Calculations on a (100)-oriented surface of Au₅Cu₄Ga₂ (C2/m, #12) (8.6 Å thick) with DFT (PBEsol) yield a mean distance to the nearest neighbour of 2.576 Å, a distance between the film's outermost nuclei of 7.938 Å and a shortest distance between two atoms of 2.472 Å.
Calculations on a (100)-oriented surface of CsGdTe₄ (P4/nbm, #125) (13.5 Å thick) with DFT (PBEsol) yield a mean distance to the nearest neighbour of 3.027 Å, a distance between the film's outermost nuclei of 12.05 Å and a shortest distance between two atoms of 2.798 Å.
With DFT (PBEsol), we obtain for a (010)-oriented surface of Co₄Ni (Immm, #71) (7.0 Å thick) a mean distance to the nearest neighbour of 2.397 Å, a distance between the film's outermost nuclei of 5.133 Å and a shortest distance between two atoms of 2.388 Å.
With r2SCAN meta-GGA, we obtain for a (112̄0)-oriented surface of SrMg₂Rh (R3m, #160) (4.6 Å thick) a mean distance to the nearest neighbour of 2.649 Å, a distance between the film's outermost nuclei of 3.134 Å and a shortest distance between two atoms of 2.541 Å.
With DFT (PBEsol), we obtain for a (100) slab of Hf₂IrCo₂ (thickness ≈ 10 Å, indices referred to the ordered cell, Ni substituted for the outermost Co) a mean distance to the nearest neighbour of 2.448 Å, a height between the outermost atoms of 8.456 Å and a distance from a replaced site to the nearest atom of the rest of the film of 2.329 Å.
Calculations on a (100)-oriented surface of In₂Ga₂AlSb₅ (I4̄m2, #119) (4.4 Å thick) with HSE06 hybrid DFT yield a mean distance to the nearest neighbour of 2.660 Å, a distance between the film's outermost nuclei of 3.555 Å and a shortest distance between two atoms of 2.608 Å.
With r2SCAN meta-GGA, we obtain for a (112̄0)-oriented surface of B₃P₂As (P3m1, #156) (6.5 Å thick) a mean distance to the nearest neighbour of 1.931 Å, a distance between the film's outermost nuclei of 5.487 Å and a shortest distance between two atoms of 1.889 Å.
With r2SCAN meta-GGA, we obtain for a (112̄0)-oriented surface of Hf₂NiCu₃Ga₂ (P3m1, #156) (8.2 Å thick) a mean distance to the nearest neighbour of 2.501 Å, a distance between the film's outermost nuclei of 6.407 Å and a shortest distance between two atoms of 2.351 Å.